First-principles data

| Formula | Symmetry | Method | Density of states effective mass for electrons [m_0] | Effective density of states for electrons at T = 300 K [cm⁻³] | gap to the next-higher conduction band in the same spin channel [eV] | Hole density-of-states effective mass [m_0] | Effective valence band density of states (300 K) [cm⁻³] | Energy offset ΔE to the next same-spin valence band [eV] |
|---|---|---|---|---|---|---|---|---|
| Rb3SrMn2F9 | P-3m1 | r²SCAN+U | 0.50 | 8.8e+18 | 1.54 | 48 | 8.3e+21 | 0.00 |